DFT results

HSEsol gives BSTa (R3̄m) a calculated band gap of 0.00 eV. PBEsol predicts that AlAs₄In₃ (P3m1) (on the lattice of In3AlP4) has a calculated band gap of 0.61 eV. In the lab, GaP (phase not stated) shows a band gap of 2.26 eV (indirect, p-type). HSEsol gives GaP (Pa3̄) (on the lattice of GaAs) a calculated band gap of 0.52 eV. PBEsol gives chalcopyrite BCuSe₂ (-3% uniaxial strain along [001]) a calculated band gap of 1.15 eV.